C26H38Cl2N2O4Ru2 (P-1) by r²SCAN+rVV10 -> occupation n_2p per C atom 2.7, band center ε_2p − E_VBM of occupied C states -5.93 eV, occupation n_2p per O atom 4.3, band center ε_2p − E_VBM of occupied O states -5.36 eV, occupation n_3p per Cl atom 5.6, band center ε_3p − E_VBM of occupied Cl states -2.38 eV
Tl3Al2F9 (R-3c) by r2SCAN -> occupation n_2p per F atom 5.7, band center ε_2p − E_VBM of occupied F states -2.75 eV
ferric arsenate (FeAsO4) (P3_121) by r²SCAN+U -> occupation n_2p per O atom 5.0, band center ε_2p − E_VBM of occupied O states -2.29 eV
ScRh6SiP3 (P-6) by r2SCAN -> occupation n_3p per P atom 3.4, occupied P 3p band centre relative to EF -5.20 eV
YPSe4 (P2_1/c) by r²SCAN+rVV10 -> occupation n_4d per Y atom 1.7, occupation n_3p per P atom 2.9, occupation n_4p per Se atom 4.4, band center ε_4p − E_VBM of occupied Se states -2.22 eV
La3Rh2Cu4 intermetallic (C2/m) by r2SCAN -> occupation n_5d per La atom 2.2, occupied La 5d band centre relative to EF -2.47 eV, occupation n_4f per La atom 0.2, occupied La 4f band centre relative to EF -2.00 eV, occupation n_4d per Rh atom 8.5, occupied Rh 4d band centre relative to EF -2.20 eV
scandium iron antimonide (Sc6FeSb2) (P-62m) by r2SCAN -> occupation n_3d per Sc atom 1.9, occupied Sc 3d band centre relative to EF -1.49 eV, occupation n_3d per Fe atom 6.8, occupied Fe 3d band centre relative to EF -2.43 eV, occupation n_5s per Sb atom 1.6, occupied Sb 5s band centre relative to EF -9.99 eV
MoAl3 intermetallic (Immm) by r2SCAN -> occupation n_4d per Mo atom 5.8, occupied Mo 4d band centre relative to EF -2.82 eV, occupation n_3p per Al atom 2.1, occupied Al 3p band centre relative to EF -4.71 eV